First-principles data

We ran DFT (r2SCAN) on Sc₄HfTaCo₆ (I4/mmm, no. 139) and found that its density of states within about 0.4 eV of the Fermi level is 0.389 states/eV per atom, its spin polarisation near the Fermi level is 53.89 % and its largest spin moment on one atom is 1.217 μB.
When Cu₂SnTe₃ (Cm, no. 8) is calculated with DFT (r2SCAN), the density of states within about 0.4 eV of the Fermi level is 0.169 states/eV per atom.
When La2YFe3Si6 (C2/m) (+2.25% shear strain between [100] and [010]) is calculated with r2SCAN+SOC, the density of states within about 0.4 eV of the Fermi level is 0.702 states/eV per atom, the energy relative to the unstrained cell is 1.763 meV/atom and the shear stress is 1.458 GPa.
We ran HSE03 on Re₄CoNiSn₆ (Immm, no. 71) and found that its density of states within about 0.4 eV of the Fermi level is 0.338 states/eV per atom.
When Hf₂SnS₄Te₂ (Cm, no. 8) is calculated with r2SCAN+D3(BJ), the density of states within about 0.4 eV of the Fermi level is 0.188 states/eV per atom and the highest zone-centre vibration of the computed cell is 314.4 cm⁻¹.
When Ta₄NiIr₇ (C2/m, no. 12) is calculated with r2SCAN+rVV10, the density of states within about 0.4 eV of the Fermi level is 0.534 states/eV per atom and the energy of mixing from TaIr2 and TaNi2 in the Cmmm structure is -10.17 meV/atom.
When Ta₄ZrNbC₂N₄ (Cm, no. 8) is calculated with rMS-RPBEl, the density of states within about 0.4 eV of the Fermi level is 0.336 states/eV per atom.
We ran DFT (r2SCAN) on V₂CrCo₆Al₃ (Immm, no. 71) and found that its density of states within about 0.4 eV of the Fermi level is 0.416 states/eV per atom, its spin polarisation near the Fermi level is 88.11 %, its highest zone-centre vibration of the computed cell is 391.6 cm⁻¹, its largest spin moment on one atom is 2.313 μB and its energy of mixing from CrCo2Al and VCo2Al in the Fm-3m structure is -17.25 meV/atom.
When Mg₆La₄CdAg (Fmm2, no. 42) is calculated with hybrid DFT (HSE06), the density of states within about 0.4 eV of the Fermi level is 0.687 states/eV per atom.
When NiPdAu2Sn8 (I4/mmm) is calculated with DFT (r2SCAN), the density of states within about 0.4 eV of the Fermi level is 0.412 states/eV per atom.
When Si6C4SnGe (Cm) is calculated with DFT (LDA), the density of states within about 0.4 eV of the Fermi level is 0.136 states/eV per atom and the energy of mixing from Si3C2Sn and Si3C2Ge in the P3m1 structure is 2.420 meV/atom.
We ran r2SCAN+rVV10 on Pd₂B (I4/mcm, no. 140) and found that its density of states within about 0.4 eV of the Fermi level is 0.363 states/eV per atom.
When W4NbMo3 (Cm) is calculated with DFT (r2SCAN), the density of states within about 0.4 eV of the Fermi level is 0.448 states/eV per atom, the highest zone-centre vibration of the computed cell is 279.8 cm⁻¹ and the energy of mixing from WMo and WNb in the P21/m structure is -32.69 meV/atom.
When SnWS₄ (P1, no. 1) is calculated with r2SCAN+rVV10, the density of states within about 0.4 eV of the Fermi level is 0.321 states/eV per atom.
We ran DFT (LDA) on ZrNbAl4 (F-43m) and found that its density of states within about 0.4 eV of the Fermi level is 0.412 states/eV per atom.
When PdPt₅Ag₂ (Immm, no. 71) is calculated with DFT (r2SCAN), the density of states within about 0.4 eV of the Fermi level is 0.869 states/eV per atom, the highest zone-centre vibration of the computed cell is 213.6 cm⁻¹ and the energy of mixing from Pd3Ag and Pt3Ag in the Cmmm structure is 5.435 meV/atom.
When ScHf4 (I4/m) is calculated with DFT (PBEsol), the density of states within about 0.4 eV of the Fermi level is 1.394 states/eV per atom, the shear modulus (Hill average) is 43.33 GPa, the Young's modulus (Hill average) is 112.9 GPa, the elastic constant C11 is 144.4 GPa, the elastic constant C12 is 64.72 GPa and the elastic constant C13 is 77.85 GPa.
When CoRh3Se8 (R-3m) is calculated with hybrid DFT (HSE06), the density of states within about 0.4 eV of the Fermi level is 0.441 states/eV per atom.
We ran optB88-vdW on NiCoS₂ (P4̄m2, no. 115) (+0.5% uniaxial strain parallel to [100]) and found that its density of states within about 0.4 eV of the Fermi level is 1.037 states/eV per atom and its largest spin moment on one atom is 1.262 μB.
When ZrPd₆Pt₂ (Immm, no. 71) is calculated with DFT (LDA), the density of states within about 0.4 eV of the Fermi level is 0.891 states/eV per atom.
When ScMnFeCo3 (R3m) is calculated with DFT (PBEsol), the density of states within about 0.4 eV of the Fermi level is 1.015 states/eV per atom, the spin polarisation near the Fermi level is -30.98 %, the shear modulus (Hill average) is 67.03 GPa, the Young's modulus (Hill average) is 175.4 GPa, the highest zone-centre vibration of the computed cell is 388.6 cm⁻¹ and the largest spin moment on one atom is 3.494 μB.
When SrTaP₂O₈ (C2/m, no. 12) (+2% (001) biaxial strain, out-of-plane dimension fixed) is calculated with DFT (PBEsol), the density of states within about 0.4 eV of the Fermi level is 0.410 states/eV per atom, the energy relative to the unstrained cell is 5.744 meV/atom and the mean in-plane stress, positive in tension is 3.291 GPa.
We ran DFT (r2SCAN) on Ta₃W₂Rh (P4/mmm, no. 123) and found that its density of states within about 0.4 eV of the Fermi level is 0.621 states/eV per atom and its highest zone-centre vibration of the computed cell is 206.6 cm⁻¹.
We ran DFT (PBEsol) on Zr₂WN₃ (C2/m, no. 12) and found that its density of states within about 0.4 eV of the Fermi level is 0.390 states/eV per atom and its highest zone-centre vibration of the computed cell is 607.4 cm⁻¹.